Within r2SCAN meta-GGA, intermetallic CaScPt2Al (I-4m2) is found to have a partial DOS of Ca 3d states at E_F per eV and Ca atom of 0.33, a partial DOS of Sc 3d states at E_F per eV and Sc atom of 0.59, a partial DOS of Pt 5d states at E_F per eV and Pt atom of 0.16 and a partial DOS of Al 3p states at E_F per eV and Al atom of 0.53.